CsFeSiO4 (space group Cc) | r2SCAN | magnetization M 0.0 μB per atom